Simulation summary

Task: estimate the PBEsol on HSE06 geometries result for Al on Hf's site next to W on Hf's site in HfZrO4 [Pc] (polar orthorhombic phase, Hf and Zr in alternate (001) planes, charge 0, spin 1/2, about C1 symmetry, nucleus: Zr with 7 O at 2.06 to 2.27 Å, 3.39 Å from the atom with the most spin) (remark: not checked against measurements).
Answer: quadrupole coupling eQVzz/h of ⁹¹Zr 35.5 MHz

Q: What does PBEsol on HSE06 geometries give for Ca on Zr's site next to N on O's site in monoclinic ZrO2 [P21/c] (charge +2, spin 1/2, on the O site with 3 Zr at a mean 2.09 Å, about C1 symmetry, nucleus: Zr with 7 O at 2.03 to 2.27 Å and 1 N at 2.58 Å, 2.58 Å from the atom with the most spin)?
A: The quadrupole coupling eQVzz/h of ⁹¹Zr is 36.3 MHz and the net spin on the atom (in its Voronoi cell) is 0.007 electrons.